SOGGA run on orthorhombic Si3 Ti13 (space group Pmm2) finished: density of states within about 0.4 eV of the Fermi level = 1.080 states/eV per atom
DFT (PBEsol) run on LaGe2TaO8 (space group I-4), Al substituting for Ge (site 1 of 2), 1 in 4 finished: net spin moment of the cell = 0.915 μB, largest spin moment on one atom = 0.125 μB